First-principles data

At the r2SCAN+rVV10 shifted to the HSE06 gap level, boron trihydroxide (H3BO3) in P3_2 shows a refractive index n (λ → ∞) of 1.47, an electronic part of the relative permittivity (εel) of 2.15, a 589 nm refractive index of 1.47, a long-wavelength birefringence of 0.121, a birefringence Δn at 589 nm of 0.124 and a reciprocal dispersive power of 93. Experimentally, H3BO3 (sassolite, triclinic, P-1) has a refractive index of 1.456 (single crystal, at 589 nm, middle principal value). Experimentally, H3BO3 (sassolite, P-1) has a size of the birefringence of 0.119. At the r2SCAN shifted to the HSE06 gap level, CaCd2ZnO4 in P2/m shows a refractive index n (λ → ∞) of 2.12, an electronic part of the relative permittivity (εel) of 4.50, a 589 nm refractive index of 2.22, a long-wavelength birefringence of 0.018, a birefringence Δn at 589 nm of 0.024 and an energy at which direct absorption first reaches 1 per micrometre of 2.81 eV. According to r2SCAN+U shifted to the HSE06 gap, CaLaCrTaO6 in Pc has a refractive index n (λ → ∞) of 2.09, an electronic part of the relative permittivity (εel) of 4.38, a 589 nm refractive index of 2.16, a long-wavelength birefringence of 0.042, a birefringence Δn at 589 nm of 0.071 and a reciprocal dispersive power of 19. At the r2SCAN+rVV10 shifted to the HSE06 gap level, K2CdBr2F2 in I4/mmm shows a refractive index n (λ → ∞) of 1.67, an electronic part of the relative permittivity (εel) of 2.80, a 589 nm refractive index of 1.70, a long-wavelength birefringence of 0.089, a birefringence Δn at 589 nm of 0.099 and a reciprocal dispersive power of 40.